{"compound": "Ga2O3 glass", "system": "one H2 molecule, min.-energy site, 1 cell, d(center–nearest atom) = 2.66 Å in pristine glass, min. contact d(H···O) = 2.35 Å", "method": "rev-vdW-DF2 on r²SCAN+rVV10 geometries", "remark": "not checked against measurements; a learned potential made the glass; for the intact gas, which may also react with the glass", "binding energy of the dissolved species in the host (free gas as zero, negative if bound) [eV]": -0.07}
{"compound": "pristine W(110)", "system": "tetrakis(tert-butoxo)hafnium adsorbed, 1.48 nm² supercell", "method": "rev-vdW-DF2//r²SCAN+rVV10", "remark": "this method missed its lab check on desorption", "molecular E_ads, negative for exothermic adsorption [eV]": -2.69}
{"compound": "the reaction RuO(acac)* → RuO* + acac* on Ru(10-11)", "system": "acac: acetylacetonate", "method": "harmonic transition-state theory on rev-vdW-DF2", "remark": "this method missed its lab check on barriers; DFT didn't follow the whole path", "log₁₀ of the forward rate constant kf (s⁻¹) at 200 °C": 2.1, "log₁₀ of the forward rate constant kf (s⁻¹) at 300 °C": 4.2, "log₁₀ of the forward rate constant kf (s⁻¹) at 400 °C": 5.7, "log10 of the reverse rate coefficient in s⁻¹ per surface site at 300 °C, for unit coverages of the reacting species": 2.8}
{"compound": "wurtzite-structure GaN with 25% of its cation sites occupied by Yb", "system": "0 GPa, Ga36Yb12N48 quasirandom supercell, single configuration", "method": "r²SCAN+rVV10", "remark": "not checked against measurements", "electromechanical coupling factor kt² [%]": 8.3}
{"compound": "Al interstitial in a-WO3", "system": "charge q = +3, average of all cells", "method": "DFT (r2SCAN)", "remark": "a learned potential made the glass", "Bader charge of aluminum (Al) at the beginning of the diffusion hop [e]": 2.61, "total magnetic moment in the initial state of migration [μ_B]": 0, "d_min(Al–X), X = any atom, migration initial state [Å]": 1.77, "network deformation energy of the glass in the initial configuration of the diffusion hop [eV]": 4.62}
{"compound": "Ba-substituted perovskite SrTiO3 (1 Ba on Sr sites per 4 formula units)", "system": "(001) film clamped to the lattice of SrVO3, space group Cmm2, pseudocubic axes a ≤ b", "method": "r²SCAN+rVV10", "remark": "not checked against measurements; for one orientation of the dopants", "a-axis length [Å]": 3.818, "unit cell parameter b [Å]": 3.818, "cell parameter along the c axis [Å]": 4.061, "V/Z [Å3]": 59.21, "average cation–anion–cation bond angle between linked octahedra [°]": 171.6}
{"compound": "the reaction IrF6* + SiI3* → IrF5* + SiFI3* on Si-terminated IrSi(011) (axes b < a < c)", "method": "rev-vdW-DF2", "remark": "this method puts whole depositions too far uphill", "reaction energy with each species adsorbed separately [eV]": -0.94}
{"compound": "decomposition of adsorbed Ir(C2H4)F5 to adsorbed IrF5 and adsorbed C2H4 on Al/Ir-terminated IrAl(110)", "method": "harmonic transition-state theory on optB88-vdW//rev-vdW-DF2", "remark": "the same calculation in rev-vdW-DF2 missed its lab check on barriers; only an estimate, as no saddle converged", "log₁₀ of the forward rate constant kf (s⁻¹) at 200 °C": 11.7, "log₁₀ of the forward rate constant kf (s⁻¹) at 300 °C": 12.2, "log₁₀ of the forward rate constant kf (s⁻¹) at 400 °C": 12.6, "log10 of the reverse rate coefficient in s⁻¹ per surface site at 300 °C, for unit coverages of the reacting species": 2.5}